DFT-r2SCAN gives Zr2N2O [I4/mmm] (remark: doubtful) an electron effective mass m* of 0.37 m_0.
DFT-HSE06 predicts that Na<sub>2</sub>SSe<sub>3</sub>SnZn [Cm, no. 8] has an electron effective mass m* of 0.21 m_0.
DFT-r2SCAN predicts that Ga<sub>3</sub>LaN<sub>6</sub>Y<sub>2</sub> [C2, no. 5] has an electron effective mass m* of 0.63 m_0.
HSE12s+SOC predicts that a sheet of Br<sub>6</sub>Ca<sub>2</sub>Hg [C2/m, no. 12] (3 layers thick) has an electron effective mass m* of 0.48 m_0.
SOGGA gives a sheet of ClI<sub>2</sub>InPb [Cmcm, no. 63] (layer count 1) an electron effective mass m* of 0.48 m_0.
TPSS gives O<sub>6</sub>Pb<sub>2</sub>SnTi [I4mm, no. 107] an electron effective mass m* of 0.32 m_0.
DFT (LDA) gives MgPb<sub>2</sub>SSe<sub>2</sub> [Imm2, no. 44] an electron effective mass m* of 0.20 m_0.
DFT (LDA) predicts that a sheet of Al<sub>2</sub>Se<sub>5</sub> [C2/m, no. 12] (layer count 1) has an electron effective mass m* of 0.27 m_0.
DFT-HSE06 predicts that ordered Ga<sub>0.2</sub>Al<sub>0.8</sub>N [Immm, no. 71] has an electron effective mass m* of 0.49 m_0.
MVS predicts that a sheet of MgPSe<sub>3</sub> [R-3, no. 148] (layer count 1) has an electron effective mass m* of 0.44 m_0.
DFT-PBEsol predicts that Ag<sub>3</sub>CuHg<sub>2</sub>S<sub>8</sub>Si<sub>2</sub> [P1, no. 1] has an electron effective mass m* of 0.14 m_0.
DFT-r2SCAN gives InFeTa2O8 [Cm] (remark: doubtful) an electron effective mass m* of 4.83 m_0.
rVV10 predicts that a sheet of HfIn<sub>2</sub>Se<sub>3</sub> [P2<sub>1</sub>/m, no. 11] (2 layers thick) has an electron effective mass m* of 0.47 m_0.
DFT-PBEsol predicts that ordered In<sub>0.2</sub>Ga<sub>0.8</sub>As [Cm, no. 8] (remark: doubtful: the gap is so narrow that the bands may be inverted) has an electron effective mass m* of 0.02 m_0.
DFT-r2SCAN predicts that Ge<sub>2</sub>Li<sub>4</sub>O<sub>3</sub>S<sub>3</sub> [P1, no. 1] has an electron effective mass m* of 0.43 m_0.
mBEEF predicts that Ba<sub>2</sub>Nb<sub>4</sub>O<sub>15</sub>Pb<sub>2</sub>Sr [P3m1, no. 156] (remark: doubtful) has an electron effective mass m* of 0.91 m_0.
DFT (LDA) gives Pb<sub>2</sub>SeSn<sub>2</sub>Te<sub>3</sub> [C2/m, no. 12] (remark: doubtful: the gap is so narrow that the bands may be inverted) an electron effective mass m* of 0.10 m_0.
r2SCAN+rVV10 gives a sheet of Mg2MnCl6 [C2/m] (2 layers) an electron effective mass m* of 1.55 m_0.
DFT-PBEsol gives La<sub>2</sub>NaS<sub>3</sub>SeTl [Pm, no. 6] an electron effective mass m* of 0.87 m_0.
r2SCAN+D3(BJ) predicts that a sheet of S<sub>6</sub>Sn<sub>2</sub>Zr [P-31m, no. 162] (layer count 1) has an electron effective mass m* of 0.39 m_0.
DFT-r2SCAN gives Cu<sub>2</sub>F<sub>2</sub>SSeSr<sub>2</sub> [P4mm, no. 99] an electron effective mass m* of 0.32 m_0.
rVV10 predicts that a sheet of CaSn2S5 [Pmmn] (2 layers) has an electron effective mass m* of 0.28 m_0.
DFT-PBEsol gives RbY2TlS4 [P-6m2] an electron effective mass m* of 0.77 m_0.
rVV10 predicts that GeSiS3 [P21/c] has an electron effective mass m* of 0.55 m_0.
vdW-DF2 gives a sheet of Br<sub>2</sub>FKSn [P2<sub>1</sub>/m, no. 11] (2 layers thick) an electron effective mass m* of 0.48 m_0.
HSE12+SOC gives BaCa3Ge2 [Pmc21] an electron effective mass m* of 0.21 m_0.
DFT-PBEsol predicts that RbNaCuAs [P21/m] has an electron effective mass m* of 0.24 m_0.
DFT-PBEsol predicts that AgCd<sub>4</sub>CuGa<sub>2</sub>Se<sub>8</sub> [Pm, no. 6] (remark: doubtful: the gap is so narrow that the bands may be inverted) has an electron effective mass m* of 0.04 m_0.
r2SCAN+D3(BJ) gives a sheet of W2Mo3S2Se8 [Cm] (1 layer) an electron effective mass m* of 0.46 m_0.
DFT-r2SCAN predicts that Ag<sub>2</sub>MgSSiTe<sub>3</sub> [Cm, no. 8] has an electron effective mass m* of 0.17 m_0.
DFT-r2SCAN predicts that PbS<sub>6</sub>SnSr<sub>4</sub> [C2, no. 5] (remark: doubtful) has an electron effective mass m* of 0.66 m_0.
AM05 predicts that Cs5AuAs2 [R-3m] has an electron effective mass m* of 0.21 m_0.